Simulation summary

DFT (r2SCAN) run on RbNbS2 (space group P-6m2) finished: ρ = 4.750 g/cm^3, mean NN distance = 2.697 Å, a = 3.483 Å, lattice parameter c = 8.067 Å, mean bond length between the Rb site and its 14 nearest neighbours = 3.446 Å
DFT (r2SCAN) run on LuIn2S4 (space group Imma) finished: heat of formation = -1.24 eV atom⁻¹
MACE-MPA-0 (machine-learned potential) run on CdZn4O5 (space group R3m), (0001) in-plane biaxial strain of +3%, no out-of-plane cell relaxation finished: E(ε) − E(0) = 17.97 meV per atom, average in-plane stress (σxx + σyy)/2 (tensile > 0) = 6.837 GPa
DFT (r2SCAN) run on BeHg2Te3 (space group Cmc21) finished: volume = 30.4 Å³/atom
DFT (PBEsol) run on CdHg2ZnTe4 (space group P-4m2), +1% isotropic strain within the (110) plane finished: volume = 32.9 Å³/atom
PBEsol+D3(BJ)-ATM run on NaAlAsH (space group P63mc) finished: frequency of the lowest Γ-point optical mode (negative values denote imaginary frequencies) = 65.94 1/cm, ⟨ε∞⟩ = 6.782, static refractive index n(0) averaged over directions = 2.604, signed birefringence (nε − nω) = -0.477
DFT (r2SCAN) run on Cs2Cd2SSe2 (space group C2/m), +2% biaxial strain in the (100) plane finished: E(ε) − E(0) = 3.088 meV per atom, average in-plane stress (σxx + σyy)/2 (tensile > 0) = 0.717 GPa
MACE-MPA-0 (machine-learned potential) run on ScBiO4 (space group P2/c) finished: compression modulus = 137 GPa
hybrid DFT (HSE06) run on ZnTlAlSe3Te (space group P1) finished: volume = 28.0 Å³/atom
PBEsol+D3(BJ) run on HSbS2 (space group C2/m) finished: modulus of rigidity (Hill average) = 15.23 GPa, aggregate Young's modulus Y (VRH) = 39.06 GPa, Poisson's ratio (Voigt–Reuss–Hill average) = 0.283
PET-OMAD-S (machine-learned potential) run on MoAs2 (space group C2/m), starting from the C2/m structure (remark: without LO-TO splitting) finished: highest optical phonon frequency at Γ = 295 1/cm
HSEsol run on In3Al2P2Sb3 (space group R3m), -1.5% strain applied along the [1-100] axis finished: volume = 27.8 Å³/atom